Q: What does DFT (r2SCAN) give for a two-dimensional (2D) nanosheet of SSeZr (in the SnSSe lattice) (remark: doubtful)?
A: The electron effective mass is 0.49 m0.

Q: What does MACE-MPA-0 (machine-learned potential) give for As2Nb3P2Ta [Cm, no. 8] ((001) plane strained biaxially by +1%)?
A: The energy difference ΔE with respect to the unstrained lattice is 3.406 meV per atom and the average in-plane stress (tensile positive) is 3.241 GPa.

Task: estimate the MACE-MPA-0 (machine-learned potential) result for Ge7Ir7PtSi [Cm, no. 8] (remark: without LO-TO splitting).
Answer: maximum zone-center phonon frequency (no LO-TO splitting) 384 1/cm

Task: estimate the DFT-PBEsol result for half-Heusler HfNiSi ((001) plane strained biaxially by -1.5%) (remark: doubtful).
Answer: electron effective mass 0.62 m0

Task: estimate the DFT-PBE result for Ta6C2N [P312] (-1.5% biaxial strain in the (0001) plane).
Answer: electronic density of states near the Fermi level (within about 0.2 eV) 0.295 states/eV per atom, energy difference ΔE with respect to the unstrained lattice 9.615 meV per atom and average in-plane stress (tensile positive) -7.720 GPa

Task: estimate the rSCAN result for HfSnSe4 [Cmmm].
Answer: electronic density of states near the Fermi level (within about 0.2 eV) 0.129 states/eV per atom

Q: What does DFT-PBE give for C4Cr11Tm3 [Cmmm, no. 65]?
A: The cell parameter a is 5.212 Å, the lattice parameter b is 8.776 Å and the c lattice constant is 9.774 Å.

Task: estimate the optB88-vdW result for graphite (C) [P63/mmc, no. 194] ((0001) plane strained biaxially by -1%).
Answer: frequency of the lowest Γ-point optical mode (negative values denote imaginary frequencies) 46.12 1/cm